Formula & Space group & Functional & Result \\
\hline
GePS & C2, #5 & r2SCAN+rVV10 & formation energy from the elements -0.2 eV per atom \\
layered LiRhO2 & R-3m & DFT (r2SCAN) & net magnetic moment μ 0.0 Bohr magnetons per atom \\
Si2N2IBr & C2, #5 & hybrid DFT (HSE06) & calculated bandgap energy 4.4 eV \\
LiIrIn2 & Fm-3m, #225 & phonons alone in r2SCAN, at 300 K & electron MFP at 300 K from r²SCAN 11.7 nm \\
RbKTeSe2 & Cmc21, #36 & DFT (r2SCAN) & formation energy from the elements -1.0 eV per atom \\
Cs4NaI3 & Pm-3m, #221 & DFT (r2SCAN) & net magnetic moment μ 0.0 Bohr magnetons per atom \\
LuMgCuAs2 & P3m1 & HSE06, of the electrons alone, at long wavelengths & birefringence Δn 0.009; refractive index n 3.390 \\
CsSnIBr2 & P4/mbm, #127 & r2SCAN+rVV10 & max(⟨me*⟩, ⟨mh*⟩) 0.13 m₀ \\